Computed values

| Formula | Symmetry | Functional | Shear modulus [GPa] | Young's modulus [GPa] |
|---|---|---|---|---|
| Al4FeMn3 | No. 123 | r2SCAN | 69 | 170 |